GGA-PBEsol run on InGa4AlP6 (space group R3), -2% biaxial strain in the (0001) plane finished: calculated band gap = 1.21 eV
r²SCAN run on Sr₂FeVO₆ (space group P4/mmm) (remark: doubtful: it includes the strain energy of another functional's geometry) finished: energy of formation = -2.70 eV/atom